Computed values

With HSEsol, we obtain for an atomically thin sheet of MoS2 (bilayer, 180° twist, S on top of S) a calculated smallest direct gap of 2.419 eV.